crystal  space group  system  method  remark  result
Ba2LaFeO6  Fm-3m  neutral Ba vacancy, 30-atom cell  r²SCAN  not the ground state  calculated largest eigenvalue gap in the neighborhood of the Fermi level 0.965 eV; calculated occupied-unoccupied gap 0.000 eV
cubic yttrium sesquioxide  Ia-3  As(O), sublattice concentration 1/24  GGA-PBEsol  -  total magnetic moment per cell 1 Bohr magnetons; highest spin moment of any atom 0.265 Bohr magnetons